DFT results

Q: What does r²SCAN give for Pd4Cu2Au5 in C2/m?
A: The DOS at EF with SOC is 0.42 per eV per atom.

Task: estimate the r²SCAN result for PaCrAl in C2/m.
Answer: mean imaginary dielectric constant ε₂ due to interband transitions at wavelengths of 800 to 2500 nm 45

Task: estimate the r2SCAN+U result for Rb2FeP2O6 in C2/m.
Answer: hole effective mass along [010] 4.0 m₀

Q: What does r2SCAN+rVV10 give for CsNaCdSe2 in I-4m2?
A: The minimum cadmium–selenium bond distance d_min is 2.75 angstrom, the minimum sodium–selenium bond distance d_min is 2.75 angstrom and the minimum cesium–selenium bond distance d_min is 3.83 angstrom.

Task: estimate the r²SCAN result for YZrSi2 in Amm2.
Answer: real part of the dielectric function at 633 nm 6.4 and dielectric loss factor ε″ at 633 nm wavelength 16

Task: estimate the r2SCAN+rVV10 result for the 155Gd Mössbauer spectrum of RaGdAuSe3 in Cmcm.
Answer: Gd IS (vs. SmPd3 source) 0.59 mm/s, eQV_zz(Gd) 2.45 mm/s, electric field gradient Vzz at Gd 5.57 ×10²¹ V/m² and asymmetry parameter η of the Gd EFG tensor 0.56

Task: estimate the r²SCAN result for Cs2BaP4O12 in I-4.
Answer: Cs 5p orbital occupancy per atom 6.0, DOS-weighted average of E − E_VBM over occupied Cs 5p states -5.36 eV, Ba 5p orbital occupancy per atom 5.9, DOS-weighted average of E − E_VBM over occupied Ba 5p states -9.33 eV, P 3p orbital occupancy per atom 1.2 and DOS-weighted average of E − E_VBM over occupied P 3p states -4.96 eV

Task: estimate the r²SCAN result for schreibersite (Fe2NiP).
Answer: Ni local moment 0.27 μ_B and P local moment -0.06 μ_B

Task: estimate the r²SCAN result for Sr4Mg6F19 in I23.
Answer: Im ε_inter at ħω = 3 eV 0.12 and Im ε_inter at ħω = 5 eV 0.01

Q: What does r2SCAN+rVV10 give for C24H12Br2F8N6O2 in P-1?
A: The enthalpy of formation is -0.2 eV/atom.

Q: What does r2SCAN with spin–orbit coupling give for Rb2ZrTeS2 in Cmcm?
A: The valence-band spin splitting is 0.00 meV, the linear spin-splitting coefficient for holes is 0.00 eV Å, the conduction-band spin splitting Δc is 0.00 meV and the spin-splitting parameter α of the conduction band is 0.00 eV Å.

Q: What does r2SCAN+U give for Ba2Cu3CmO6 in P4/mmm?
A: The abs(ms) on Cm (SOC) is 6.30 μ_B.

Task: estimate the r²SCAN result for Pd2Pt3In2 in C2/m.
Answer: second-order elastic constant C44 39.4 GPa, second-order elastic constant C55 33.5 GPa, second-order elastic constant C66 57.5 GPa, second-order elastic constant C15 -24.2 GPa, second-order elastic constant C25 8.9 GPa and second-order elastic constant C35 16.5 GPa

Task: estimate the r²SCAN result for Pr2Ti3O8Cl2 in Pbcn.
Answer: hole effective mass along the a axis 1.1 m₀, hole mass parallel to the c-axis 2.8 m₀ and hole effective mass along [010] 12 m₀

Task: estimate the r²SCAN result for Ti5CrCo6 in Cmmm.
Answer: Ti 3d partial density of states at the Fermi level per eV per Ti atom 0.49, Cr 3d partial density of states at the Fermi level per eV per Cr atom 0.39 and Co 3d partial density of states at the Fermi level per eV per Co atom 0.15

Task: estimate the r2SCAN+U result for Sr(VO)2(PO4)2·4H2O in Cc.
Answer: mean Bader atomic volume of strontium 16.8 Å3, mean Bader atomic volume of vanadium 7.4 Å3, mean Bader atomic volume of hydrogen 1.7 Å3, mean Bader atomic volume of phosphorus 2.7 Å3 and mean Bader atomic volume of oxygen 14.6 Å3

Task: estimate the r²SCAN result for ScVAu4 in P4/mmm.
Answer: nearest-neighbour Au–Au distance 2.75 angstrom, minimum vanadium–gold bond distance d_min 2.82 angstrom and minimum scandium–gold bond distance d_min 2.86 angstrom

Task: estimate the HSE06 result for AuSn2P in R3m.
Answer: calculated bandgap energy 0.0 eV

Q: What does r2SCAN+rVV10 give for BaCuCrTe3 in P21/m?
A: The second-order elastic constant C11 is 44.8 GPa, the second-order elastic constant C12 is 29.7 GPa, the second-order elastic constant C13 is 32.8 GPa, the second-order elastic constant C22 is 96.9 GPa, the second-order elastic constant C23 is 22.5 GPa and the second-order elastic constant C33 is 84.7 GPa.

Task: estimate the r2SCAN shifted to the HSE06 gap result for NaYb2OsO6 in Pmn21.
Answer: refractive index n (λ → ∞) 2.15, electronic part of the relative permittivity (εel) 4.64, index of refraction at 589 nm 2.29, static electronic birefringence 0.256, double refraction for 589 nm light 0.354 and direct absorption edge (α = 1 μm⁻¹) 3.25 eV

Q: What does r²SCAN give for CaMgPt in Pnma?
A: The second-order elastic constant C44 is 41.3 GPa, the second-order elastic constant C55 is 26.5 GPa and the second-order elastic constant C66 is 33.7 GPa.

Q: What does r2SCAN+rVV10 give for C4H5CoN9 in P21/c?
A: The electric field gradient Vzz at Co is -11.7 ×10²¹ V/m², the asymmetry parameter η of the Co EFG tensor is 0.50, the magnitude of CQ(Co) is 119 MHz and the highest ν_NQR(Co) is 24.9 MHz.

Q: What does r2SCAN+rVV10 give for Cs3SiTe3 in C2/m?
A: The atomic volume is 45 Å3/atom.

Task: estimate the r2SCAN+rVV10 result for Rb2CaYbBi2 in P-4m2.
Answer: elastic shear modulus 9.5 GPa, Young's modulus 24.5 GPa, Poisson's ratio 0.28, D_calc 5.32 g/cm3, bulk modulus B 18.7 GPa and elastic anisotropy index Aᵁ 0.98

Task: estimate the r2SCAN+U shifted to the HSE06 gap result for CrCl2 in P21/c.
Answer: refractive index n for 589 nm light polarised at 13° to the c axis 1.82, b-axis refractive index at 589 nm 1.84 and refractive index for 589 nm light polarised at an angle of 14° to the a-axis 1.92

Task: estimate the r2SCAN shifted to the HSE06 gap result for Sr2AuO2F in R-3m.
Answer: direct absorption edge (α = 1 μm⁻¹) 4.14 eV, calculated absorption onset energy minus bandgap 0.25 eV, direct absorption edge (α = 10 μm⁻¹) 4.61 eV, α_direct at λ = 589 nm 0.00 per μm and ideal solar cell efficiency for a 0.5 μm thick absorber with direct absorption only 0.0 %

Q: What does r2SCAN+U+rVV10 give for Ba2MnBr6 in P21/c?
A: The mean atoms-in-molecules (AIM) charge on Ba is 1.58 e, the mean atoms-in-molecules (AIM) charge on Mn is 1.34 e and the mean atoms-in-molecules (AIM) charge on Br is -0.75 e.

Q: What does r2SCAN+rVV10 give for Cs2LiTmBr6 in Fm-3m?
A: The electron band mass is 1.30 m₀.

Q: What does r²SCAN give for CaMgCu2Ge2 in P-3m1?
A: The spectral position of the reflectivity minimum is 610 nm and the reflectance at the dip is 32 %.

Q: What does r²SCAN give for YMgZr2 in P4mm?
A: The mean atoms-in-molecules (AIM) charge on Y is 0.76 e, the mean atoms-in-molecules (AIM) charge on Mg is 0.26 e and the mean atoms-in-molecules (AIM) charge on Zr is -0.51 e.

Task: estimate the r²SCAN result for KCrSnS4 in Pm.
Answer: magnitude of CQ(Cr) 2.04 MHz, highest ν_NQR(Cr) 1.10 MHz, electric field gradient Vzz at Sn -1.59 ×10²¹ V/m² and asymmetry parameter η of the Sn EFG tensor 0.67

Q: What does r²SCAN give for TiRhZn in P4mm?
A: The minimum titanium–rhodium bond distance d_min is 2.58 angstrom and the nearest-neighbour Zn–Zn distance is 2.61 angstrom.